α-cristobalite GeO$_2$ [P4$_1$2$_1$2], P on the O site, 1/16 substitution by r2SCAN+rVV10 => substitution energy 4.56 eV
W$_2$TiMoSe$_8$ [Pmm2], Br on the Se site (next to 1 Mo and 2 W), 1/16 substitution by r2SCAN+SOC (remark: doubtful: it includes the strain energy of another functional's geometry) => substitution energy 0.85 eV
In$_2$Bi$_2$Se$_5$ [P$\bar{3}$m1], Ga on the In site, 1/14 substitution by HSE06+D3(BJ) (remark: doubtful: it includes the strain energy of another functional's geometry) => substitution energy -0.11 eV
AgZn2AlTe4 [I-42m], Ga substituting for Al, 1 in 4 by SevenNet-l3i5 (machine-learned potential) => substitution energy 0.34 eV
Mg$_3$Zn$_4$S$_2$Se$_5$ [R3m], As on the S site (next to 4 Zn), 1/6 substitution by r2SCAN => substitution energy 2.42 eV
Sc$_3$ZnGa$_2$ [P$\bar{3}$m1], Pb on the Ga site (site 2 of 3), 1/12 substitution by vdW-DF3-opt1 (remark: doubtful: it includes the strain energy of another functional's geometry) => substitution energy 0.76 eV
Sr$_2$MgIr$_4$Sb$_3$ [C222], Pt on the Ir site (site 1 of 3), 1/12 substitution by LDA (remark: doubtful: it includes the strain energy of another functional's geometry) => substitution energy -0.35 eV
In$_5$AlAs$_6$ [C2], Zn on the Al site, 1/4 substitution by PET-OMAD-S+D3(BJ) (machine-learned potential) => substitution energy 0.75 eV